Calculated properties

Task: estimate the r2SCAN+rVV10 result for C7H19CoN12 (space group P-1).
Answer: mean atomic volume 8 A^3/atom